Calculated properties

- amorphous InGaZnO4 with 6.9 OH groups/nm², surface In atom (bonded to 5 O; 4.1 Å below the adsorbate-free surface's top heavy atom; one of 2 alike) beside the adsorbed product of the step O-H* + O-Mg(C5H5)* → (O)2Mg* + CpH (earlier: MgCp2 binds at O-H and loses Cp as CpH), adsorbed at a surface density of 0.86 × 10¹⁴ per cm²: r2SCAN ΔSCF on r2SCAN+rVV10 geometries (remark: its lab check passed, but had no case like this; one small patch, and a learned potential made the glass; the surface is metastable, as it has a lower form; the product may have lower forms) In 3d5/2 relative binding energy (substrate line set to zero) -0.03 eV, In 3d5/2 XPS shift due to initial-state effects, measured from the substrate's own peak -0.08 eV, final-state term of ΔEB(In 3d5/2) relative to the substrate peak 0.05 eV